matlockite-type BaClF by DFT-r2SCAN => net spin moment 0.0 Bohr magnetons per atom
InAgSeS (#24) by HSEsol => net spin moment 0.0 Bohr magnetons per atom
GaIr3La6 (#38) by DFT-r2SCAN => net spin moment 0.0 Bohr magnetons per atom
GaCoY (#62) by DFT-PBEsol => net spin moment 0.0 Bohr magnetons per atom
Ni7CuS16 (#2) by HSEsol (remark: the magnetic order is undecided) => net spin moment 0.0 Bohr magnetons per atom
Ga8As7N (F-43m) by r2SCAN+rVV10 => net spin moment 0.0 Bohr magnetons per atom
Pd5CsAs3 (#63) by DFT-r2SCAN => net spin moment 0.0 Bohr magnetons per atom
MoTa6 (#12) by r2SCAN+rVV10 => net spin moment 0.0 Bohr magnetons per atom
NdAsO4 (P21/c) by DFT-r2SCAN (remark: 4f moments left out) => net spin moment 0.0 Bohr magnetons per atom
HfNi2Si (#194) by DFT-r2SCAN (remark: the magnetic order is undecided) => net spin moment 0.0 Bohr magnetons per atom
LaSbOTe2 (#129) by optB86b-vdW => net spin moment 0.0 Bohr magnetons per atom
Ba24Te15SO72 (#156) by DFT-r2SCAN => net spin moment 0.0 Bohr magnetons per atom